loss of one I atom from adsorbed Al(CH$_{3}$)$_{3}$I to the Al/Sc-terminated Al$_{3}$Sc(111) surface, leaving Al(CH$_{3}$)$_{3}$* and I* | optB88-vdW//rev-vdW-DF2 (remark: the same calculation in rev-vdW-DF2 missed its lab check; an adsorbate has partly split) | forward barrier E$_{a}$,fwd, referenced to the adsorbed reactant: 0.10 eV
P2* dissociation into 2 P* on the Al/Ir-terminated IrAl(110) surface | RPBE//rev-vdW-DF2 (remark: not checked against measurements; an adsorbate's atoms are at most weakly bonded to each other) | ΔE$_{r}$ (each adsorbed species calculated separately): -0.10 eV
amorphous In-Ga oxide (In:Ga = 1:1), In atom (bonded to 6 O; 3.53 Å from the defect) (the higher in coupling of 2 such) at interstitial H (charge -1; as H on metal; nearest metals Ga at 1.6 Å, In at 1.8 Å, Ga at 3.3 Å, In at 3.3 Å and In at 3.5 Å) | DFT (r2SCAN) (remark: such values missed their lab check, which had only other elements; a learned potential made the glass; usually not the lowest form at this charge; includes a lasting rearrangement of the glass) | C_Q(¹¹⁵In): 77 MHz | η (EFG): 0.61
α-cristobalite SiO2(101) with 4.9 single silanols per nm², C atom (in C3H10HfNO2; bonded to 3 H and N) of the adsorbed product of the step O-Hf(NEtMe)2(OH)* + H2O → O-Hf(NEtMe)(OH)2* + HNEtMe (earlier: Hf(NEtMe)4 binds at O-H and loses NEtMe as HNEtMe, then H2O replaces the grafted group's NEtMe with OH, releasing HNEtMe), coverage 0.61 per nm² | r2SCAN+rVV10 (remark: the product may have lower forms) | internuclear distance of the carbon-hydrogen bond: 1.10 Å | internuclear distance of the carbon-nitrogen bond: 1.46 Å | vertical distance above the highest heavy atom of the adsorbate-free surface: 2.7 Å
phosphorus substituted for silicon at the (011) twin boundary in C54-structured TiSi$_{2}$, area per solute 1.13 nm², axis convention a < b < c | DFT (r2SCAN) (remark: not checked against measurements; the fracture surfaces are metastable) | Rice-Wang embrittlement energy per solute atom, signed negative for embrittlers and positive for cohesion enhancers, solute not redistributed after cleavage: -0.49 eV | segregation-induced change in ideal work of fracture per unit area, solute staying at its as-cleaved site: -0.07 J m-2 | surface segregation energy from a substitutional site in bulk TiSi$_{2}$, solute left at its as-cleaved site (negative if bound): -0.46 eV
am-InGaZnO$_{4}$ with a surface OH concentration of 6.9 per nm², Si atom (in SiH2; bonded to 2 H, and to 2 O of the surface) of the adsorbed product of the step O-H* + O-SiH3* → (O)2SiH2* + H2 (earlier: SiH3(NiPr2) binds at O-H and loses NiPr2 as HNiPr2), adsorbate coverage of 0.86 per nm² | HSE06 ΔSCF on r2SCAN+rVV10 geometries (remark: its lab check passed, but had no case like this; one small patch, and a learned potential made the glass; the surface is metastable, as it has a lower form; the product may have lower forms) | binding energy E$_{b}$ of the silicon 2p3/2 level with respect to the vacuum level of the surface without adsorbates (calibrated to one measured line): 106.11 eV
P4mm PbZr$_{0.5}$Ti$_{0.5}$O$_{3}$(001) slab between two MoO$_{2}$-terminated SrMoO$_{3}$(001) electrodes held at the same potential, 17 cation planes thick, ending in PbO, ordered alloy, cubic perovskite SrMoO3 strained to fit the film, abrupt single-domain model | r2SCAN+rVV10 (remark: not checked against measurements) | minimum principal strain of the electrode matched to the film (tensile positive): 0.2 % | max. principal electrode strain for lattice matching to the film (tensile > 0): 0.2 %
D513 Cu2Al3(11-20) under a thin melt-quenched SiO2 layer, layer of 38 atoms per nm², mean of 2 samples, 142 Å² surface cell | DFT (r2SCAN) (remark: a learned potential made the layer) | avg. Al-O bond length, deposit–substrate: 1.84 Å | avg. Al-Si bond length, deposit–substrate: 2.59 Å | avg. Cu-O bond length, deposit–substrate: 2.12 Å | avg. Cu-Si bond length, deposit–substrate: 2.30 Å
amorphous Al2O3 with 7.2 OH per nm², HfCl4 adsorbed on a full inhibitor layer of acetylacetone (enol) (bound by Hacac + OH* → C5H7O2* + H2O; 3.6 per nm²), 1.11 nm² cell | transition-state theory on optB88-vdW//r2SCAN+rVV10 (remark: not checked against measurements; one patch of a glass that a learned potential made; the slab has a lower form; with estimated vibrations) | activation energy of non-dissociative desorption at 250 °C (Arrhenius): 1.61 eV | log10 of the rate constant for non-dissociative desorption in s⁻¹ at 150 °C: -2.2 | log10 of the rate constant for non-dissociative desorption in s⁻¹ at 250 °C: 1.5 | log10 of the rate constant for non-dissociative desorption in s⁻¹ at 350 °C: 4.0
the gas-phase protolysis MoF6 + HN(CH3)2 → Mo(N(CH3)2)F5 + HF | ωB97X-D3(BJ) | reaction entropy change ΔS at 298 K and a pressure of 1 bar: 8.5 J/(mol K) | zero-point energy correction to the reaction enthalpy: -10.4 kJ mol⁻¹
CH$_{3}$NCH$_{2}$ adsorbed on the Co/Si-terminated CoSi(100) surface | rev-vdW-DF2 (remark: this method missed its lab check) | E$_{ad}$ (negative = bound): -1.88 eV | formation energy (gas-phase references: CH$_{4}$, NH$_{3}$, H$_{2}$): 1.22 eV
bare Ir(111), Zn atom (in C2H5Zn; bonded to C, and to 3 Ir of the surface) of reacted ZnEt2 (split into C2H5Zn (on Ir) and C2H5 (on Ir)), coverage 0.98 per nm² | RPBE ΔSCF on r2SCAN+rVV10 geometries (remark: its lab check passed, but had no case like this; its calibration, in a metal, may not carry over; other products may be lower) | Zn 2p3/2 core-electron binding energy (CEBE) from E$_{F}$ on a scale anchored to one measured line: 1020.78 eV
AlH$_{3}$(NH$_{3}$)⁺ → H⁺ + AlH$_{2}$(NH$_{3}$) in the gas phase | ωB97M-V//ωB97X-D3(BJ) (remark: not checked against measurements) | dissociation energy (T = 0 K): 8.38 eV
4H-carborundum, B$_{C}$–F$_{i}$ pair, 4H host, nearly Cs-symmetric S = 1/2 center at the carbon k site, net charge +1 | r2SCAN on HSE06 geometries | total boron spin population: 0.36 electrons | total carbon spin population: 0.38 electrons | total fluorine spin population: 0.05 electrons | total silicon spin population: 0.22 electrons
near-interface O vacancy in Al$_{2}$O$_{3}$/GaN(0001), interface 1: amorphous Al$_{2}$O$_{3}$ on the (0001) Ga-terminated face of GaN, site 0.8 Å into the Al$_{2}$O$_{3}$, bonded to 2 Al + 1 Ga | HISS (remark: one site in one model; a lower structure may be missing; the same calculation in HSE06 missed its lab check) | effective correlation energy U_eff at charge state +1: -0.37 eV
gas-phase reaction Ni(CO)3(PF3) → Ni(CO)3 + PF3 | a collision-limit estimate on ωB97M(2)//PBE0-D3(BJ) (remark: not checked against measurements) | log10 of the upper-bound first-order rate constant (s⁻¹) in the high-pressure limit at 200 °C: 1.9 | log10 of the upper-bound first-order rate constant (s⁻¹) in the high-pressure limit at 300 °C: 4.9 | log10 of the upper-bound first-order rate constant (s⁻¹) in the high-pressure limit at 400 °C: 6.9